Simulation summary

HSE06 run on hexagonal lanthanum sesquioxide, Si_La-Hf_La associate (remark: the host may rearrange around Hf_La–Si_La(0)) finished: E_bind for (Hf_La–Si_La)⁰ formed from Hf_La⁺ + Si_La⁻ (positive if bound) = 0.70 eV
r2SCAN run on intermetallic Ta11Ru in Immm, (011) surface plane, Ta termination above Ru finished: E_vac − E_F = 3.86 eV
HSE06 run on AgCdAlTe3 (silver cadmium aluminum telluride) in Cm, F_Te defect, Wyckoff position 2a (0.5, 0, 0.26) finished: transition level (−/+) above E_v = 1.10 eV, transition level (−/+) below E_c = 0.23 eV
r2SCAN with HSE06 band edges run on Ca2Zr3O8 (calcium zirconium oxide) in C2/m, Ca_i defect (remark: further charges may be stable) finished: double donor level (+/2+) above E_v = 4.46 eV, double donor level (+/2+) below E_c = 0.93 eV
HSE06 run on InAl2As3 (indium aluminum arsenide) in Cc, V_As defect, Wyckoff position 4a (0.14, 0.09, 0.39) (remark: further charges may be stable) finished: transition level (+/3+) above E_v = 0.05 eV, transition level (+/3+) below E_c = 1.98 eV, transition level (−/+) above E_v = 1.05 eV, transition level (−/+) below E_c = 0.99 eV, transition level (3−/−) above E_v = 1.99 eV, transition level (3−/−) below E_c = 0.04 eV
r2SCAN run on intermetallic PdAl2 in Fm-3m, (111) surface plane, Al termination above Pd finished: direction-averaged surface stress (tensile positive) = -2.1 N/m
r2SCAN run on intermetallic SrMg9Al2 in I4_1/amd, (110) surface plane, half a layer of SrMg termination above 2 Mg finished: E_vac − E_F = 3.44 eV
HSE06 run on α-quartz SiO2 in P3221, Sn on Si's site finished: total magnetization for charge state q = 0 = 0 μ_B, total magnetization for charge state q = -1 = 1 μ_B
r2SCAN with HSE06 band edges run on matlockite-type strontium chloride fluoride in P4/nmm, La_Sr defect, growth conditions giving the lowest defect formation energy finished: defect formation energy E^f for a mid-gap Fermi level = -1.96 eV
r2SCAN with HSE06 band edges run on BaMg5As4 (barium magnesium arsenide) in P-3m1, K_Ba defect, growth conditions giving the lowest defect formation energy finished: defect formation energy E^f for a mid-gap Fermi level = -0.30 eV
HSE06 run on theta-aluminum(III) oxide, Ga_Al-Ga_Al associate (remark: some electrons of Ga_Al–Ga_Al(-2) may be the host's own; the host may rearrange around Ga_Al–Ga_Al(-2)) finished: total magnetization for charge state q = -2 = 0 μ_B
r2SCAN with HSE06 band edges run on Ag2Al2SeS3 in C2, N_S defect, 2b position, fractional coordinates 0, 0.72, 0.5, optimal growth conditions for forming the defect finished: formation energy E_f of the defect with charge +1 for a Fermi level at the top of the valence band = 2.76 eV, formation energy E_f of the defect with charge 0 for a Fermi level at the top of the valence band = 2.63 eV, formation energy E_f of the defect with charge -1 for a Fermi level at the top of the valence band = 3.47 eV
HSE06 run on Ruddlesden-Popper Ba3Zr2S7 in I4/mmm, (100) surface plane, Ba3Zr2S7 termination above Ba3Zr2S7, from the bulk band edges finished: E_vac − E_VBM = 5.26 eV
HSE06 run on Ag2PdO2 (silver palladium oxide) in Immm, (013) surface plane, O termination above Ag, from the bulk band edges finished: E_vac − E_VBM = 6.09 eV
r2SCAN run on La3Pd5Si (lanthanum palladium silicide) in Imma, (101) surface plane, half a layer of Pd termination above La finished: outward relaxation of surface Pd atoms relative to the slab center = -0.33 Å
r2SCAN run on SrHfO3 in Cmcm, (110) surface, ending in 2 O over O, from the bulk band edges finished: electron affinity (EA) = 1.86 eV
r2SCAN+U run on Ba8V7O22 (barium vanadium oxide) in C2/m, neutral Vac_V defect, Wyckoff position 4i (0.05, 0, 0.13), V-rich limit finished: defect formation energy = 1.34 eV
r2SCAN run on ZnInON in Pmc21, (010) surface, ending in InO over ZnN finished: outward relaxation of surface In atoms relative to the slab center = -0.27 Å, outward relaxation of surface O atoms relative to the slab center = -0.09 Å
HSE06 run on rutile SnO2 in P42/mnm, interstitial Li finished: donor level (0/+) above E_v = 2.82 eV, donor ionization energy (0/+) = 0.03 eV
HSE06 run on zinc-blende cadmium(II) selenide, Se_i defect finished: double donor level (+/2+) above E_v = 0.08 eV, double donor level (+/2+) below E_c = 1.44 eV, donor level (0/+) above E_v = 0.46 eV, donor ionization energy (0/+) = 1.06 eV
r2SCAN run on ZnMn4O8 (zinc manganese oxide) in R-3m, (0001) surface plane, half a layer of Zn termination above 4 O finished: specific surface energy = 0.65 J m⁻²
r2SCAN+rVV10 with HSE06 band edges run on SnB2O3F2 in P31m, Sb_Sn defect (remark: further charges may be stable) finished: number of unpaired spins in charge state +1 = 0.00, number of unpaired spins in charge state 0 = 1, number of unpaired spins in charge state -3 = 0.00
r2SCAN with HSE06 band edges run on SrBe2N2 (strontium beryllium nitride) in I4/mcm, Si_N defect finished: number of unpaired spins in charge state +3 = 0.00, number of unpaired spins in charge state +1 = 0.00, number of unpaired spins in charge state 0 = 1, number of unpaired spins in charge state -1 = 0.00
r2SCAN with HSE06 band edges run on defect chalcopyrite zinc gallium sulfide, V_Ga defect, at (0, 0, 0.5) on the 2b Wyckoff position (remark: further charges may be stable) finished: triple acceptor level (3−/2−) above E_v = 2.27 eV, triple acceptor level (3−/2−) below E_c = 1.27 eV
r2SCAN run on Tm2NiSn6 in Cmmm, (001) surface, ending in Tm2Sn2 over NiSn4 finished: E_vac − E_F = 3.74 eV
r2SCAN run on intermetallic Nb2AuSn in I4/mmm, (001) surface plane, 2 Nb termination above AuSn finished: E_vac − E_F = 4.94 eV
HSE06 run on zinc monoselenide in F-43m, interstitial chromium diffusion, zinc-blende, charge state +1, unpaired electrons: 5 finished: migration barrier in all three dimensions = 0.42 eV
r2SCAN+rVV10 with HSE06 band edges run on hafnium(IV) sulfide in R-3m, H_i defect (remark: further charges may be stable) finished: transition level (−/+) above E_v = 1.79 eV, transition level (−/+) below E_c = 0.03 eV
HSE06 run on BiSiTe3 in P-31m, Sb_Te defect (remark: further charges may be stable) finished: transition level (−/+) above E_v = 0.06 eV, transition level (−/+) below E_c = 1.12 eV
DD-RSH-CAM run on double perovskite barium magnesium tungstate, V_W defect finished: transition level (3+/4+) above E_v = 0.33 eV, transition level (3+/4+) below E_c = 5.20 eV, transition level (5−/2−) above E_v = 3.55 eV, transition level (5−/2−) below E_c = 1.97 eV, transition level (6−/5−) above E_v = 3.85 eV, transition level (6−/5−) below E_c = 1.68 eV
r2SCAN run on intermetallic Cu2ZrIn in Fm-3m, (100) surface plane, 2 Cu termination above ZrIn finished: E_vac − E_F = 4.46 eV
HSE06 run on tetragonal strontium titanium trioxide in I4/mcm, Fe_Ti defect (remark: sensitive to the host's soft mode; the perfect host can distort, which the reference lacks) finished: transition level (−/+) above E_v = 0.85 eV, transition level (−/+) below E_c = 2.54 eV, double acceptor level (2−/−) above E_v = 3.15 eV, double acceptor level (2−/−) below E_c = 0.23 eV